Q: What does r2SCAN+SOC give for the (11-20) surface of trigonal CuInO<sub>2</sub> (copper indium oxide) (P3m1, no. 156) (film thickness 3.4 Å) (remark: doubtful: it includes the strain energy of another functional's geometry)?
A: The surface energy is 0.6 J/m2.

Q: What does DFT (PBEsol) give for Ga3AsSb2 (P3m1) (remark: doubtful)?
A: The density of states within about 0.4 eV of the Fermi level is 0.051 states/eV per atom.

Q: What does DFT (PBE) give for a Pt-for-Co substitution in cubic Fe<sub>7</sub>Co (Im-3m, no. 229) (1 out of 4)?
A: The lattice constant a is 5.729 Å, the mean distance from the doped site to its 8 nearest neighbours is 2.548 Å and the change in volume per atom is 2.184 %.

Q: What does DFT (r2SCAN) give for a C-for-N substitution (site 3 of 3) in orthorhombic ordered Hf<sub>0.25</sub>Zr<sub>0.75</sub>N (Pmmm, no. 47) (1 out of 16)?
A: The density of states within about 0.4 eV of the Fermi level is 0.300 states/eV per atom.

Q: What does DFT (PBEsol) give for a Bi-for-Os substitution in tetragonal RbOs<sub>2</sub>O<sub>6</sub> (I4<sub>1</sub>/amd, no. 141) (1 out of 8)?
A: The lattice constant a is 7.237 Å, the lattice constant c is 10.29 Å, the mean distance from the doped site to its 6 nearest neighbours is 2.212 Å and the change in volume per atom is 3.150 %.

Task: estimate the DFT (PBE) result for a neutral Cu-site vacancy (14-fold site) in tetragonal MgCu (P4mm, no. 99) (24 atoms/cell).
Answer: density of states within about 0.4 eV of the Fermi level 0.316 states/eV per atom

Task: estimate the PET-OMat-S+D3(BJ) (machine-learned potential) result for a W-for-Mo substitution in 2H-molybdenum disulphide (1 out of 8).
Answer: substitution energy 0.2 eV

Q: What does DFT (PBE) give for the (010) surface of monoclinic CaSc<sub>2</sub>ZrO<sub>6</sub> (P2<sub>1</sub>/c, no. 14) (film thickness 10.3 Å) (remark: doubtful: it includes the strain energy of another functional's geometry)?
A: The surface energy is 0.4 J/m2.